Relaxed structures from a DFT study of interstitial Au in GaAl7N8 (Cm)

They can include metastable forms and reference structures, such as a clean host or a free molecule. Learned potentials proposed many of the starting structures, and made any amorphous part.

A periodic cell (Al56AuGa8N64, charge +2, atomic moments summing to 0.7 μB), relaxed in r2SCAN with forces of up to 0.11 eV/Å left:
129
Lattice="-10.0192 -6.2314 0.0014 10.0192 -6.2314 -0.0014 -0.0004 -6.2314 10.7936" pbc="T T T"
Ga -5.004 -9.349 0.001
N -1.913 -9.344 0.004
Al -0.013 -9.344 0.007
N 3.048 -9.337 0.009
Ga 4.999 -9.345 0.016
N -6.913 -6.233 0.011
Al -5.008 -6.245 0.016
Ga -0.007 -6.236 0.018
N 3.125 -6.229 0.012
N 8.048 -6.225 -0.001
Ga 9.995 -6.226 0.007
N -1.886 -3.114 0.007
Al 0.014 -3.1 0.024
N 3.068 -3.112 0.012
Al -2.507 -10.894 0.904
N 0.61 -10.869 0.916
Al 2.502 -10.906 0.899
Al -7.51 -7.781 0.908
N -4.39 -7.761 0.918
Al -2.504 -7.789 0.9
N 0.615 -7.818 0.918
Al 2.503 -7.777 0.903
N 5.641 -7.765 0.885
Al 7.526 -7.796 0.888
N -4.395 -4.71 0.914
Al -2.502 -4.671 0.896
Al 2.512 -4.674 0.899
N 5.625 -4.703 0.925
N 0.617 -4.64 0.92
N 0.619 -1.577 0.925
Al 5.015 -7.837 2.614
N -1.895 -10.895 2.708
Al 0.006 -10.9 2.68
N 3.122 -10.909 2.689
N -6.902 -7.786 2.693
Al -5.005 -7.787 2.678
N -1.907 -7.795 2.697
Al -0.016 -7.775 2.669
N 3.123 -7.767 2.699
N 8.12 -7.803 2.688
Al -5.003 -4.693 2.684
N -1.917 -4.677 2.691
Al -0.026 -4.67 2.686
N 3.099 -4.67 2.701
Al 4.994 -4.671 2.688
Al -0.006 -1.565 2.68
Al -2.464 -12.473 3.541
N 0.672 -9.333 3.49
N 5.637 -6.283 3.466
N 0.586 -3.115 3.542
N 0.611 -12.464 3.564
Al 2.515 -12.462 3.565
N 5.587 -9.359 3.586
Al 7.505 -9.358 3.581
Al -7.554 -9.333 3.555
N -4.417 -9.348 3.602
Al -2.504 -9.343 3.604
Al 2.556 -9.344 3.558
N -4.399 -6.24 3.562
Al -2.494 -6.233 3.596
N 0.561 -6.229 3.591
Al 2.438 -6.212 3.55
Ga 4.776 -6.661 5.11
Al 0.133 -12.548 5.341
N -7.03 -9.274 5.343
Al -5.157 -9.155 5.305
Ga 0.152 -9.144 5.275
N -1.793 -12.5 5.375
N 2.995 -12.437 5.399
Ga 4.981 -12.443 5.386
Al 4.993 -9.438 5.38
N 8.063 -9.365 5.382
N -1.804 -9.258 5.366
N 3.069 -9.334 5.398
N -1.901 -6.216 5.396
Al -0.001 -6.183 5.401
N 2.991 -6.228 5.378
Ga 0.004 -3.133 5.389
Au -3.539 -11.53 6.046
Al -2.479 -14.078 6.313
N 0.602 -14.004 6.345
Al 2.477 -14.006 6.325
Al -7.473 -10.851 6.332
N 0.497 -10.902 6.329
Al 2.486 -10.881 6.31
N 5.612 -10.898 6.324
Al 7.511 -10.916 6.305
N 5.603 -7.919 6.296
N -4.391 -7.784 6.301
Al -2.491 -7.765 6.299
Al 2.493 -7.777 6.349
N 0.634 -4.69 6.326
Al -1.413 -10.75 6.363
N 0.635 -7.69 6.353
N -5.037 -10.474 6.553
Al 0.001 -17.132 8.102
Al -5.01 -14.017 8.104
N -1.916 -14.004 8.095
Al -0.015 -14.017 8.117
N 3.122 -14.043 8.095
N 3.076 -10.895 8.094
Al 5.002 -10.906 8.1
N 8.113 -10.902 8.091
Al -4.997 -7.804 8.092
N -1.908 -7.788 8.095
Al -0.015 -7.777 8.12
N 3.119 -7.771 8.108
N -7.041 -10.906 8.191
N -1.73 -10.882 8.18
Al -5.177 -10.873 8.324
Al 0.167 -10.904 8.285
N 5.624 -9.345 8.949
Al -2.494 -15.579 8.999
N 0.552 -15.565 9.006
Al 2.436 -15.553 9.024
Al -7.562 -12.48 9.035
N 0.681 -12.506 8.994
Al 2.567 -12.487 9.012
N 5.592 -12.463 8.985
Al 7.501 -12.454 8.988
N -4.419 -12.447 8.996
Al -2.502 -12.437 8.982
N -4.364 -9.342 8.99
Al -2.469 -9.342 9.007
N 0.649 -9.297 9.032
Al 2.539 -9.32 9.016
N 0.582 -6.235 8.972
N -1.956 -12.462 10.783
Al 5.026 -12.459 10.789

A periodic cell (Al28AuGa4N32, charge +1), relaxed in r2SCAN with forces of up to 0.27 eV/Å left:
65
Lattice="-5.0094 -6.2314 -5.3961 5.0094 -6.2314 5.3961 -5.0098 -6.2314 5.3975" pbc="T T T"
Al -5.017 -7.849 -2.7
N -4.445 -6.264 -1.858
Al -2.576 -6.261 -1.876
N -4.4 -9.395 -1.816
Al -2.484 -9.386 -1.779
Ga -0.325 -6.473 -0.133
Al -5.021 -12.453 0.031
N -1.967 -12.456 0.016
N -6.978 -9.36 0.043
Ga -5.037 -9.386 0.028
N -1.926 -9.373 0.032
Al -0.03 -9.401 0.032
Al -4.782 -6.329 -0.03
N -2.219 -6.321 -0.031
Al -0.175 -3.065 -0.021
N -2.09 -3.038 -0.04
Ga -0.026 -0.044 0.038
N -6.917 -12.486 0.051
Al -7.529 -10.932 0.919
Al -2.527 -10.917 0.927
N 0.599 -10.917 0.925
N 0.56 -7.863 0.909
Al -2.33 -4.667 0.936
N 0.606 -1.654 0.924
N -4.411 -10.947 0.952
Al -2.567 -7.882 0.964
N -4.423 -7.834 0.974
N -0.277 -4.62 0.973
N -6.929 -14.057 2.711
Al -5.035 -14.057 2.694
N -1.901 -14.047 2.715
N -6.918 -10.929 2.715
Al -5.022 -10.933 2.724
N -1.929 -10.918 2.723
Al -0.036 -10.928 2.687
Al -5.033 -7.825 2.733
N -1.913 -7.819 2.724
Al -0.025 -7.786 2.687
N -2.108 -4.69 2.839
Al -0.189 -4.68 2.82
N 0.63 -9.36 3.465
Al 2.497 -9.346 3.539
N -4.43 -12.515 3.555
Al -2.483 -12.484 3.596
N -4.442 -9.382 3.647
Al -2.511 -9.376 3.65
N -4.374 -6.335 3.63
N 0.567 -6.225 3.608
Al 2.51 -6.208 3.594
N -4.411 -15.536 3.662
Al -2.545 -15.543 3.663
Al -2.513 -6.309 3.673
Ga 0.229 -9.204 5.291
N -1.733 -12.512 5.389
N -1.76 -9.28 5.38
Au -3.443 -11.475 6.056
Al -2.501 -14.039 6.324
N 0.541 -10.922 6.346
Al -2.497 -7.83 6.31
Al 2.483 -7.744 6.331
Al -1.35 -10.768 6.396
N 0.624 -7.709 6.355
N -1.915 -14.006 8.101
N -1.692 -10.9 8.218
Al 0.239 -10.938 8.285

A periodic cell (Al56AuGa8N64, charge +1), relaxed in r2SCAN with forces of up to 0.10 eV/Å left:
129
Lattice="-10.0192 -6.2314 0.0014 10.0192 -6.2314 -0.0014 -0.0004 -6.2314 10.7936" pbc="T T T"
Ga -4.996 -9.348 0.006
N -1.91 -9.345 0.007
Al -0.009 -9.346 0.004
N 3.055 -9.338 0.006
N -6.909 -6.238 0.011
Ga -0.004 -6.239 0.02
N 3.131 -6.23 0.017
Al 5.032 -6.232 0.003
N 8.051 -6.225 0.004
Ga 10.001 -6.226 0.009
N -1.888 -3.109 0.012
Al 0.014 -3.096 0.03
N 3.076 -3.112 0.017
Al -2.504 -10.894 0.912
N 0.616 -10.869 0.918
Al 2.513 -10.908 0.896
Al -7.503 -7.78 0.912
N -4.39 -7.755 0.92
Al -2.506 -7.789 0.901
N 0.618 -7.822 0.917
Al 2.511 -7.785 0.9
N 5.635 -7.772 0.895
Al 7.519 -7.794 0.897
N -4.392 -4.71 0.909
Al -2.503 -4.669 0.898
Al 2.516 -4.674 0.904
N 5.628 -4.706 0.93
N 0.619 -4.639 0.919
N 0.622 -1.576 0.933
Al 5.012 -7.82 2.647
N -1.888 -10.899 2.712
Al 0.014 -10.905 2.684
N 3.132 -10.914 2.686
N -6.894 -7.79 2.692
Al -4.996 -7.797 2.694
N -1.909 -7.801 2.697
Al -0.019 -7.781 2.665
N 3.119 -7.779 2.685
N 8.117 -7.796 2.693
Al -4.992 -4.692 2.684
N -1.918 -4.673 2.692
Al -0.027 -4.666 2.687
N 3.094 -4.676 2.705
Al 4.995 -4.679 2.699
Al -0.006 -1.56 2.689
N 0.682 -9.335 3.486
N 5.616 -6.272 3.511
Al 2.42 -6.236 3.535
N 0.584 -3.114 3.544
Al -2.478 -12.47 3.561
N 0.634 -12.463 3.564
Al 2.536 -12.467 3.568
N -4.414 -9.358 3.615
N 5.591 -9.361 3.587
Al 7.504 -9.354 3.589
Al -7.55 -9.332 3.566
Al -2.504 -9.35 3.615
Al 2.568 -9.348 3.558
N -4.388 -6.242 3.565
Al -2.483 -6.234 3.602
N 0.54 -6.232 3.575
Ga 4.728 -6.478 5.226
Al 0.159 -12.545 5.345
N -7.034 -9.251 5.338
Ga 0.172 -9.143 5.271
N 2.878 -6.3 5.335
N -1.737 -12.507 5.366
N 3.012 -12.441 5.403
N 3.072 -9.351 5.398
Al 5 -9.403 5.383
N 8.068 -9.357 5.389
Al -5.152 -9.265 5.355
N -1.774 -9.25 5.366
Ga -5.019 -6.241 5.395
N -1.889 -6.215 5.402
Al 0.031 -6.18 5.408
Ga 0.022 -3.137 5.404
Au -3.427 -11.478 6.027
Al -2.488 -14.055 6.305
Al 2.489 -14.011 6.325
Al -7.363 -10.88 6.313
N 0.531 -10.899 6.341
Al 2.51 -10.888 6.311
N 5.614 -10.896 6.319
Al 7.52 -10.911 6.306
N 5.591 -7.881 6.291
N -4.383 -7.835 6.301
Al -2.48 -7.77 6.3
Al 2.482 -7.8 6.343
N 0.668 -4.688 6.327
N 0.616 -14 6.354
N -5.226 -10.811 6.351
Al -1.362 -10.731 6.396
N 0.625 -7.703 6.371
Al -4.999 -14.012 8.094
N -1.911 -13.998 8.094
Al -0.011 -14.014 8.116
N 3.134 -14.04 8.1
Al -9.991 -10.899 8.095
N 3.083 -10.894 8.103
Al 5.012 -10.905 8.098
N 8.128 -10.902 8.093
Al -4.985 -7.813 8.09
N -1.905 -7.789 8.103
Al -0.012 -7.778 8.131
N 3.126 -7.77 8.106
N -7.04 -10.896 8.211
Al -5.163 -10.89 8.191
N -1.684 -10.874 8.214
Al 0.205 -10.901 8.301
N -4.364 -9.371 8.948
Al -2.484 -15.577 8.996
N 0.555 -15.558 9.008
Al 2.444 -15.558 9.021
Al -7.55 -12.469 9.031
N 0.698 -12.511 9.002
Al 2.582 -12.491 9.017
N 5.599 -12.466 8.987
Al 7.511 -12.452 8.99
N -4.411 -12.44 8.981
Al -2.497 -12.429 8.978
Al -2.469 -9.347 9.008
N 0.665 -9.29 9.046
Al 2.552 -9.311 9.021
N 5.632 -9.345 8.951
N 0.589 -6.235 8.977
Al -5.003 -12.468 10.792
N -1.952 -12.462 10.786
Ga -5.012 -9.354 10.781

A periodic cell (Al28AuGa4N32, atomic moments summing to 0.7 μB), relaxed in r2SCAN with forces of up to 0.37 eV/Å left:
65
Lattice="-5.0094 -6.2314 -5.3961 5.0094 -6.2314 5.3961 -5.0098 -6.2314 5.3975" pbc="T T T"
Ga -5.036 -6.264 -5.357
Al -5.007 -7.847 -2.709
N -4.454 -6.256 -1.886
Al -2.576 -6.256 -1.869
N -4.39 -9.39 -1.827
Al -2.483 -9.377 -1.774
Ga -0.403 -6.718 -0.256
Al -5.024 -12.456 0.041
N -1.969 -12.457 0.029
N -6.96 -9.365 0.04
Ga -5.029 -9.378 0.015
N -1.943 -9.379 0.044
Al -0.029 -9.354 0.034
Al -4.637 -6.285 -0.011
N -2.44 -6.245 0.013
Al -0.167 -3.073 -0.018
N -2.078 -3.021 -0.034
N -6.921 -12.484 0.05
Al -7.527 -10.924 0.919
N -4.413 -10.939 0.935
Al -2.532 -10.918 0.935
N 0.601 -10.901 0.913
N 0.602 -1.648 0.911
Al -2.575 -7.87 0.968
N 0.662 -7.914 0.998
N -4.437 -7.846 0.989
Al -2.27 -4.643 0.952
N -0.292 -4.628 0.968
N -6.953 -14.055 2.688
N -1.883 -14.061 2.705
Al -5.044 -14.032 2.738
N -6.909 -10.922 2.718
Al -5.003 -10.92 2.712
N -1.899 -10.896 2.713
Al -0.019 -10.911 2.681
Al -5.027 -7.818 2.743
N -1.903 -7.809 2.727
Al -0.004 -7.793 2.713
Al -0.16 -4.686 2.804
N -2.076 -4.682 2.852
N -4.321 -12.468 3.464
N 0.63 -9.367 3.514
Al -2.418 -12.481 3.575
N -4.434 -9.371 3.645
Al -2.507 -9.373 3.648
Al 2.495 -9.343 3.558
N -4.373 -6.314 3.626
N 0.572 -6.225 3.625
Al 2.504 -6.21 3.609
N -4.4 -15.544 3.661
Al -2.538 -15.545 3.665
Al -2.51 -6.291 3.668
Ga 0.182 -9.221 5.336
N -1.708 -12.525 5.38
N -1.797 -9.295 5.387
Au -3.526 -11.556 5.896
Al -2.448 -14.041 6.339
Al -2.509 -7.832 6.298
Al 2.467 -7.746 6.338
N 0.47 -10.883 6.382
Al -1.438 -10.824 6.394
N 0.606 -7.713 6.371
N -1.898 -14.003 8.13
N -1.727 -10.905 8.231
Al 0.193 -10.922 8.276

A periodic cell (Al28AuGa4N32, charge +3, net moment 2 μB), relaxed in HSE06:
65
Lattice="-5.0094 -6.2314 -5.3961 5.0094 -6.2314 5.3961 -5.0098 -6.2314 5.3975" pbc="T T T"
Al -4.052 -7.7 -2.672
N -4.211 -9.348 -1.769
N -4.31 -6.166 -1.774
Al -2.498 -3.116 -1.846
Al -2.115 -9.348 -1.719
Al -2.395 -6.074 -1.729
Ga -0.011 -12.466 0.036
N -7.019 -9.348 -0.023
Ga -5.053 -9.348 0.002
Al -5.032 -6.273 -0.047
Ga -0.011 -6.231 0.037
N -1.916 -3.116 0.022
N -1.946 -12.492 0.051
N -1.933 -9.348 0.105
Al -0.066 -9.348 0.135
N -1.945 -6.203 0.052
Al -7.519 -10.902 0.903
N -4.414 -10.935 0.886
Al -2.532 -10.923 0.927
N 0.613 -10.891 0.929
N -4.414 -7.761 0.886
Al -2.532 -7.772 0.927
N 0.613 -7.805 0.929
Al -2.668 -4.695 0.865
N 0.697 -4.625 0.874
N 0.696 -1.609 0.876
Au -0.849 -3.111 2.203
N -2.372 -14.1 2.713
N -7.056 -13.955 2.68
Al -5.05 -13.957 2.671
N -6.871 -10.863 2.678
Al -4.992 -10.888 2.656
N -1.896 -10.938 2.701
Al 0.003 -10.918 2.7
Al -4.992 -7.807 2.657
N -1.896 -7.758 2.701
Al 0.002 -7.778 2.7
Al 0.951 -4.764 2.722
N -2.364 -4.593 2.713
N -4.377 -9.348 3.523
Al -2.486 -9.348 3.523
N 0.63 -9.348 3.526
N -4.807 -15.58 3.637
Al -2.54 -12.459 3.593
N -4.456 -12.44 3.572
N -4.454 -6.256 3.572
N 0.698 -6.298 3.622
Al -2.538 -6.235 3.592
Al -2.908 -15.58 3.737
Al 2.613 -6.389 3.666
Al -4.921 -9.349 5.264
N -1.94 -9.348 5.318
Ga -0.021 -9.349 5.322
Al -0.024 -6.191 5.349
N -1.909 -12.508 5.35
N -1.91 -6.187 5.351
Al -2.384 -10.919 6.156
Al -2.383 -7.778 6.155
Al -2.509 -14.025 6.299
N 0.469 -10.947 6.274
Al 2.339 -7.768 6.258
N 0.467 -7.749 6.273
N -1.862 -14.063 8.074
N -2.047 -10.973 8.076
Al -0.043 -10.971 8.067

A periodic cell (Al28AuGa4N32, charge +2, net moment 1 μB), relaxed in HSE06 with forces of up to 0.14 eV/Å left:
65
Lattice="-5.0094 -6.2314 -5.3961 5.0094 -6.2314 5.3961 -5.0098 -6.2314 5.3975" pbc="T T T"
Al -5.009 -7.853 -2.696
Al -2.566 -6.243 -1.857
N -4.391 -9.376 -1.778
Al -2.484 -9.378 -1.773
N -4.437 -6.267 -1.829
Ga -0.278 -6.67 -0.261
Al -0.179 -2.972 -0.076
N -6.909 -12.49 0.044
Al -5.015 -12.461 0.04
N -1.965 -12.456 0.009
Ga -0.027 -12.491 0.04
N -6.962 -9.372 0.033
N -1.915 -9.357 0.034
Al -0.024 -9.444 0.034
Al -4.874 -6.335 -0.036
N -2.084 -6.256 0.006
N -2.074 -3.063 -0.046
Ga -5.02 -9.374 0.053
Al -7.514 -10.942 0.917
Al -2.52 -10.913 0.926
N 0.614 -10.929 0.934
N 0.583 -7.901 0.908
Al -2.454 -4.637 0.945
N 0.615 -1.622 0.926
N -4.404 -10.948 0.952
Al -2.546 -7.854 0.969
N -4.405 -7.8 0.962
N -0.092 -4.325 1.154
Al -5.031 -14.086 2.649
N -1.893 -14.058 2.708
N -6.924 -14.047 2.723
N -6.915 -10.931 2.711
Al -5.023 -10.934 2.717
N -1.922 -10.924 2.723
Al -0.028 -10.934 2.691
Al -5.027 -7.817 2.721
N -1.914 -7.823 2.727
Al -0.029 -7.787 2.687
N -2.098 -4.703 2.813
Al -0.202 -4.672 2.946
N -4.407 -12.538 3.505
N 0.628 -9.36 3.461
Al 2.495 -9.355 3.533
Al -2.474 -12.494 3.571
N -4.438 -9.378 3.627
Al -2.512 -9.381 3.639
N -4.384 -6.329 3.631
N 0.567 -6.237 3.618
Al 2.503 -6.22 3.594
N -4.415 -15.552 3.656
Al -2.543 -15.551 3.656
Al -2.52 -6.315 3.671
Ga 0.18 -9.203 5.268
N -1.81 -12.501 5.401
N -1.791 -9.292 5.382
Au -3.554 -11.549 6.074
Al -2.487 -14.074 6.328
N 0.501 -10.931 6.333
Al -2.494 -7.819 6.314
Al 2.493 -7.752 6.321
N 0.634 -7.733 6.33
Al -1.411 -10.775 6.382
N -1.911 -14.014 8.099
N -1.732 -10.904 8.197
Al 0.192 -10.947 8.281

A periodic cell (Al28AuGa4N32, charge +1), relaxed in HSE06:
65
Lattice="-5.0094 -6.2314 -5.3961 5.0094 -6.2314 5.3961 -5.0098 -6.2314 5.3975" pbc="T T T"
Al -5.08 -7.729 -2.758
Al -2.826 -9.345 -2.004
Al -7.337 -9.353 -1.904
N -4.667 -9.351 -1.926
Al -2.547 -6.266 -1.786
N -4.441 -6.241 -1.804
Au -0.895 -9.396 -0.64
N -1.989 -12.421 0.014
Ga -0.015 -12.405 0.01
Ga -4.926 -9.353 0.016
N -2.72 -9.353 0.033
N -7.027 -9.349 0.042
N -1.987 -6.285 0.013
Ga -0.015 -6.298 0.01
N -1.93 -3.12 0.013
Al -0.031 -3.119 -0.005
Al -2.525 -4.686 0.876
N 0.568 -4.66 0.883
N 0.568 -1.578 0.884
Al -7.284 -11.075 1.007
N -4.612 -11.014 0.973
Al -2.702 -10.963 0.956
N 0.822 -10.966 1.01
N -4.609 -7.692 0.971
Al -2.696 -7.743 0.952
N 0.825 -7.729 1.013
N -6.985 -14.031 2.645
Al -0.068 -4.742 2.638
Al -5.018 -14.02 2.67
N -1.934 -13.977 2.659
N -1.923 -10.905 2.664
Al 0 -10.906 2.69
N -1.922 -7.8 2.663
Al 0.001 -7.795 2.691
N -1.931 -4.728 2.658
N -6.901 -10.93 2.809
Al -5.037 -10.925 2.788
Al -5.035 -7.781 2.786
N -4.248 -15.586 3.532
N -4.412 -12.499 3.577
Al -2.521 -12.456 3.579
N -4.416 -9.352 3.603
Al -2.519 -9.352 3.564
N 0.594 -9.351 3.553
Al 2.488 -9.351 3.623
N -4.41 -6.207 3.576
Al -2.519 -6.249 3.578
N 0.568 -6.23 3.595
Al 2.462 -6.204 3.611
N -1.898 -12.397 5.346
N -1.9 -6.303 5.346
Al -0.028 -12.41 5.366
N -1.984 -9.351 5.362
Ga -0.039 -9.352 5.381
Al -0.03 -6.295 5.368
Al -3.859 -15.574 5.612
Al -2.555 -10.897 6.243
Al -2.555 -7.805 6.244
N 0.598 -10.924 6.296
N 0.595 -7.781 6.3
Al 2.482 -7.788 6.273
Al -2.27 -13.854 6.406
N -1.977 -10.901 8.04
Al -0.006 -10.92 8.06
N -1.889 -14.004 8.207

A periodic cell (Al28AuGa4N32, net moment 1 μB), relaxed in HSE06:
65
Lattice="-5.0094 -6.2314 -5.3961 5.0094 -6.2314 5.3961 -5.0098 -6.2314 5.3975" pbc="T T T"
Al -5.002 -7.722 -2.681
N -4.414 -9.33 -1.885
Al -2.528 -9.369 -1.841
Al -2.292 -6.375 -1.708
N -4.208 -6.293 -1.746
Al -2.212 -2.991 -1.702
Ga -5.04 -9.261 -0.075
Ga -0.007 -12.432 0.01
N -1.98 -9.361 -0.037
Al 0.025 -9.389 0.03
N -6.951 -9.272 -0.045
Ga -0.031 -6.252 0.103
N -1.95 -6.239 0.105
N -1.889 -3.106 0.131
Al -0.032 -3.092 0.111
Al -7.24 -10.916 0.766
N -4.678 -10.937 0.79
Al -2.785 -10.935 0.79
Al -2.532 -7.813 0.93
N 0.617 -7.842 0.938
N -4.412 -7.742 0.917
Al -2.536 -4.668 0.946
N 0.618 -4.642 0.935
N 0.595 -1.548 0.942
Au -0.997 -10.333 2.34
N -6.907 -14.091 2.661
Al -5.046 -14.096 2.692
N -1.919 -13.968 2.727
N -6.974 -10.921 2.723
Al -4.876 -10.925 2.714
N -2.927 -10.945 2.726
Al 1.116 -10.927 2.732
Al 0.017 -7.866 2.718
N -1.967 -7.8 2.733
Al -5.041 -7.707 2.676
N -1.917 -4.659 2.728
Al -0.021 -4.675 2.706
N -4.431 -15.603 3.603
Al -2.534 -15.558 3.582
N -4.626 -12.579 3.645
Al -2.699 -12.519 3.643
N -4.411 -6.208 3.562
Al -2.526 -6.222 3.589
N 0.57 -6.249 3.558
Al 2.466 -6.224 3.565
Al -2.778 -9.279 3.677
N -4.685 -9.245 3.674
N 0.909 -9.245 3.689
N -1.896 -6.319 5.348
Al -0.038 -6.312 5.331
N -1.918 -12.449 5.36
Al 0.014 -12.44 5.36
Ga 0 -9.355 5.375
N -1.99 -9.349 5.381
N 3.007 -6.219 5.38
N -4.118 -17.15 6.18
Al -2.512 -13.998 6.29
Al -2.504 -10.911 6.289
N 0.581 -10.931 6.322
Al -2.528 -7.795 6.3
N 0.599 -7.762 6.333
Al 2.484 -7.766 6.334
N -1.886 -13.944 8.051
N -1.919 -10.915 8.082
Al -0.024 -10.905 8.101

A periodic cell (Al28AuGa4N32, charge -1), relaxed in HSE06 with forces of up to 0.14 eV/Å left:
65
Lattice="-5.0094 -6.2314 -5.3961 5.0094 -6.2314 5.3961 -5.0098 -6.2314 5.3975" pbc="T T T"
Al -5.037 -7.72 -2.789
N -4.571 -9.336 -1.988
Al -7.358 -9.328 -1.933
Al -2.692 -9.328 -1.879
N -4.456 -6.233 -1.793
Al -2.556 -6.243 -1.77
Au -1.124 -10.628 -0.281
Ga -4.919 -9.271 -0.061
N -2.78 -12.456 0.017
Ga -9.579 -12.337 -0.033
N -7.015 -9.298 -0.049
N -2.751 -9.308 0.018
N -1.983 -6.271 0.025
Ga -0.026 -6.31 -0.002
N -1.933 -3.077 0.029
Al -0.023 -3.067 -0.007
N 0.567 -4.649 0.821
N 0.73 -7.832 0.903
Al -2.674 -7.746 0.939
Al -2.53 -4.672 0.876
N 0.658 -1.554 0.873
Al -6.998 -10.973 1.005
N -4.852 -10.921 1.024
N -4.588 -7.669 0.956
Al -2.979 -10.929 1.079
N -1.891 -13.954 2.626
Al 0.041 -10.909 2.626
N -1.888 -7.855 2.629
Al -0.013 -7.851 2.611
N -1.885 -4.687 2.624
Al -0.041 -4.695 2.58
Al -5.034 -14.083 2.746
N -6.949 -14.031 2.733
N -1.968 -10.906 2.69
Al -5.026 -7.759 2.749
N -6.859 -10.912 2.928
Al -5.054 -10.911 2.89
N 0.47 -6.251 3.433
N -4.215 -15.575 3.504
N -4.198 -6.272 3.456
Al -2.341 -6.264 3.538
N -4.39 -12.511 3.569
Al -2.503 -12.472 3.587
N 0.585 -9.356 3.56
N -4.412 -9.318 3.608
Al -2.518 -9.339 3.58
Al 2.479 -9.338 3.632
Al 2.356 -6.215 3.566
N -1.788 -6.315 5.334
Al 0.167 -6.327 5.343
Al -4.1 -15.697 5.418
N -1.926 -12.424 5.365
Al -0.051 -12.413 5.382
N -1.991 -9.363 5.366
Ga -0.062 -9.399 5.386
Al -2.562 -10.899 6.241
Al -2.375 -13.943 6.341
N 0.594 -10.944 6.306
Al -2.429 -7.792 6.284
Al 2.358 -7.805 6.309
N 0.471 -7.885 6.373
N -3.828 -17.181 6.549
N -1.976 -10.902 8.02
Al 0.04 -10.924 8.131
N -1.91 -13.993 8.169

A periodic cell (Al28AuGa4N32, charge -3), relaxed in HSE06 with forces of up to 0.16 eV/Å left:
65
Lattice="-5.0094 -6.2314 -5.3961 5.0094 -6.2314 5.3961 -5.0098 -6.2314 5.3975" pbc="T T T"
Al -4.992 -7.792 -2.753
N -4.404 -6.205 -2.031
N -4.393 -9.345 -1.852
Al -2.543 -6.206 -1.853
Al -2.457 -9.32 -1.78
Ga -0.319 -6.551 -0.269
Al -4.62 -6.265 -0.071
N -2.12 -2.924 -0.052
Ga -0.032 -12.451 0.012
N -1.974 -12.393 -0.008
N -6.909 -9.304 0.047
Ga -4.995 -9.324 0.014
N -1.945 -9.31 0.042
Al -0.026 -9.219 0.023
N -2.74 -6.139 -0.015
Al -0.197 -3.103 -0.036
N -6.939 -12.443 0.077
Al -5.043 -12.411 0.081
N -0.545 -4.695 0.778
N -4.396 -10.895 0.938
Al -2.51 -10.857 0.909
Al -7.522 -10.845 0.916
N 0.608 -10.837 0.859
Al -2.512 -7.743 0.906
Al -2.42 -4.582 0.912
N 0.593 -1.648 0.863
N -4.386 -7.847 1.018
N 0.809 -7.96 1.08
Al 0.016 -10.853 2.636
N -6.938 -14.004 2.672
N -1.857 -14.006 2.661
N -6.87 -10.861 2.715
Al -4.951 -10.865 2.727
N -1.857 -10.823 2.676
Al 0.029 -7.757 2.724
N -1.873 -7.749 2.714
Al -0.216 -4.632 2.737
Al -5.019 -13.925 2.795
Al -4.963 -7.78 2.755
N -2.108 -4.608 2.863
N -4.194 -12.368 3.464
N 0.63 -9.334 3.549
Al 2.501 -9.272 3.549
Al 2.499 -6.114 3.495
Al -2.335 -12.412 3.592
Al -2.473 -9.328 3.634
N -4.325 -6.258 3.623
Al -2.494 -15.451 3.682
N -4.333 -15.425 3.68
N -4.384 -9.334 3.659
Al -2.473 -6.236 3.673
N 0.503 -6.199 3.701
N -1.483 -12.556 5.233
N -1.814 -9.295 5.379
Ga 0.134 -9.19 5.379
Al -2.346 -13.891 6.347
Al -2.514 -7.826 6.294
Al 2.455 -7.668 6.316
Al -1.53 -10.923 6.39
N 0.435 -10.799 6.417
N 0.591 -7.661 6.396
Au -3.63 -11.693 6.586
N -1.807 -13.969 8.166
Al 0.253 -10.817 8.294
N -1.573 -10.79 8.363

A periodic cell (Al28AuGa4N32, charge -2, net moment 1 μB), relaxed in HSE06:
65
Lattice="-5.0094 -6.2314 -5.3961 5.0094 -6.2314 5.3961 -5.0098 -6.2314 5.3975" pbc="T T T"
Al -5.019 -7.714 -2.808
N -4.592 -9.341 -1.99
Al -7.295 -9.321 -1.95
Al -2.696 -9.325 -1.868
N -4.446 -6.235 -1.79
Al -2.55 -6.248 -1.769
Au -1.091 -10.428 -0.343
N -6.994 -9.295 -0.051
Ga -4.913 -9.269 -0.038
N -1.989 -6.28 0.031
Ga -0.025 -6.333 -0.003
N -1.932 -3.08 0.031
Al -0.014 -3.078 -0.002
Ga -9.75 -12.357 0.056
N -2.881 -9.291 0.056
N 0.558 -4.668 0.81
N 0.763 -7.83 0.906
Al -2.531 -4.675 0.886
N 0.725 -1.627 0.892
Al -6.988 -10.994 1.003
N -4.857 -10.938 1.034
Al -2.947 -10.933 1.038
Al -2.716 -7.734 0.956
N -4.635 -7.635 0.989
N -1.87 -13.939 2.61
Al 0.031 -10.932 2.583
Al -0.018 -7.859 2.6
N -1.903 -7.847 2.633
N -1.88 -4.708 2.628
Al -0.036 -4.71 2.576
Al -5.019 -14.093 2.748
N -6.938 -14.03 2.735
N -1.981 -10.901 2.68
Al -5.039 -7.743 2.785
N -6.855 -10.916 2.934
Al -5.046 -10.915 2.883
N 0.464 -6.266 3.413
N -4.128 -15.553 3.462
N 0.578 -9.374 3.546
N -4.236 -6.266 3.525
N -4.387 -12.515 3.57
Al -2.5 -12.469 3.572
N -4.414 -9.32 3.611
Al -2.521 -9.341 3.575
Al 2.471 -9.347 3.63
Al -2.378 -6.264 3.571
Al 2.347 -6.214 3.559
N -1.925 -12.419 5.349
N -1.764 -6.327 5.333
Al 0.178 -6.332 5.337
Al -4.029 -15.69 5.393
Al -0.054 -12.397 5.383
N -1.973 -9.376 5.354
Ga -0.049 -9.407 5.381
N 2.177 -6.219 5.385
Al -2.569 -10.901 6.232
Al -2.347 -13.936 6.345
N 0.596 -10.943 6.324
Al -2.41 -7.801 6.279
Al 2.371 -7.786 6.296
N 0.476 -7.894 6.371
N -3.816 -17.182 6.529
N -2 -10.921 8.005
N -1.918 -14.002 8.179
Al 0.045 -10.908 8.177
